DFT results

1. monoclinic BaCoTe2O8 (C2/m): r2SCAN+rVV10 computed VBM–CBM gap 0.46 eV